Simulation summary

The (110) surface of zinc-blende HfC (F-43m) (14.3 Å film) was studied in HSE06, where its conduction band minimum below the vacuum level equals 2.74 eV.

a (100)-oriented ZrO2 surface (P42/nmc, tetragonal) (t_film = 9.0 Å) was studied in HSE06@PBE, where its conduction band minimum below the vacuum level equals 1.38 eV. Measurements on ZrO2 (phase not stated) find an electron affinity of 2.07 eV.

Within HSE06, a (100)-oriented InAl2Sb3 surface (I-4m2, tetragonal) (t_film = 11.1 Å) is found to have a conduction band minimum below the vacuum level of 3.96 eV.

A sheet of BiSbSeTe2 (P2/m, monoclinic) (3 ML) was studied in r2SCAN, where its conduction band minimum below the vacuum level equals 4.47 eV.

Within PBEsol, a (010)-oriented InAlP2 surface (Pmc21, orthorhombic) (t_film = 6.9 Å) is found to have a conduction band minimum below the vacuum level of 3.90 eV.

Within HSE06, a sheet of HfTiN2Cl2 (P21/m, monoclinic) (2 ML) is found to have a conduction band minimum below the vacuum level of 4.80 eV.

Within PBE+D3(BJ), a sheet of HfSSe (C2/m, monoclinic) (2 ML) is found to have a conduction band minimum below the vacuum level of 5.10 eV.

a (001)-oriented GeSi3 surface (P2/m, monoclinic) (13.4 Å thick hydrogen-passivated film) was studied in revPBE, where its conduction band minimum below the vacuum level equals 3.65 eV.

Within rev-vdW-DF2, a sheet of WMoSeTe3 (Pm, monoclinic) (2 ML) (remark: doubtful) is found to have a conduction band minimum below the vacuum level of 4.34 eV.

A sheet of Al4TeSeS2 was studied in PBEsol (remark: doubtful), where its conduction band minimum below the vacuum level equals 3.98 eV.

Within PBE, a (11-20)-oriented GaAl2P2As surface (P3m1, trigonal) (t_film = 5.9 Å) is found to have a conduction band minimum below the vacuum level of 4.94 eV.

A sheet of InB2N3 (R-3c, rhombohedral) (3 ML) was studied in PBE+D2, where its conduction band minimum below the vacuum level equals 3.29 eV.

Within LAK, a (11-20)-oriented CdHgTe2 surface (R3m, rhombohedral) (t_film = 9.2 Å) is found to have a conduction band minimum below the vacuum level of 3.92 eV.

a (010)-oriented Rb2Cs2Se3S3 surface (Cm, monoclinic) (t_film = 15.9 Å) was studied in LDA, where its conduction band minimum below the vacuum level equals 3.60 eV.

Within HSE06@PBE, a (10-10) film of AlAs (~14 Å thick) is found to have a conduction band minimum below the vacuum level of 3.58 eV.

Within PBE0@PBE, a (10-10)-oriented NaSrAs surface (P-62m, hexagonal) (t_film = 13.5 Å) is found to have a conduction band minimum below the vacuum level of 1.87 eV.

Within PBEsol, a (11-20)-oriented SnSi2CGe2 surface (P3m1, trigonal) (t_film = 7.6 Å) is found to have a conduction band minimum below the vacuum level of 4.59 eV.

a (11-20)-oriented InAlSe3 surface (R3c, rhombohedral) (t_film = 6.6 Å) was studied in PW91, where its conduction band minimum below the vacuum level equals 4.87 eV.

a (111)-oriented antifluorite Li2S surface (Fm-3m, cubic) (t_film = 6.6 Å) was studied in PBEsol, where its conduction band minimum below the vacuum level equals 1.21 eV.

Within HSE06@PBE, a (0001)-oriented beta-Si3N4 surface (t_film = 4.3 Å) is found to have a conduction band minimum below the vacuum level of 4.03 eV. In experiments on Si3N4 (amorphous), the electron affinity is 2.1 eV.

The (100) surface of HfTiO4 (C2/m) (15.1 Å film) was studied in PBEsol, where its conduction band minimum below the vacuum level equals 3.75 eV.

A sheet of Sn3TeSe5 was studied in PBEsol (remark: doubtful), where its conduction band minimum below the vacuum level equals 5.17 eV.

A sheet of SnPtSe4 was studied in r2SCAN, where its conduction band minimum below the vacuum level equals 4.72 eV.

Within rVV10, a sheet of W2Mo3S3Se7 (Cm, monoclinic) (1 monolayer) (remark: doubtful) is found to have a conduction band minimum below the vacuum level of 4.10 eV.